GGA-PBEsol predicts that intermetallic MgIr₄ in I4/m has a formation enthalpy of -0.10 eV/atom.
r²SCAN+rVV10 predicts that the cesium copper fluoride CsCuF₆ in R3̄ has a formation enthalpy of -1.69 eV/atom.
derived from perturbation theory for the dielectric response (r²SCAN) predicts that YTeCl in P2₁/m has a partial birefringence nγ − nβ of 0.217.
r²SCAN with spin-orbit coupling predicts that Ga₂Hg₃Te₅Br₂ in Amm2 has a r2SCAN spin splitting at the valence band maximum of 64 meV, a Rashba parameter at the VBM (r2SCAN) of 1.62 eV Å, a fraction of the valence-band-edge spin texture along a single axis (r2SCAN) of 97 %, an overall weight of one spin axis in the VB-edge spin texture with the r2SCAN meta-GGA of 96 % and a conduction-band-edge spin splitting calculated with r²SCAN of 38 meV.
r2SCAN meta-GGA predicts that LaRh3Ga2 in P6/mmm has a net spin moment of 0.00 μB per atom.
r²SCAN with independent particles and HSE06's gap, where absorption reaches 1 per μm gives the indium tungsten oxide In₂W₂O₇ in P1̄ (remark: by direct transitions alone, 0.11 eV above the indirect gap) an absorption onset (α = 1 μm⁻¹) of 1.79 eV.
r²SCAN with independent particles and r²SCAN's gap predicts that NaCa2BiH2 in Cmcm has an ε∞ (IPA) of 7.53 and a difference in optical absorption threshold between polarizations of 0.16 eV.
r2SCAN meta-GGA predicts that LiBi2SbO6 in P21/c (remark: without LO-TO splitting) has a top zone-centre optical mode of 637 cm-1.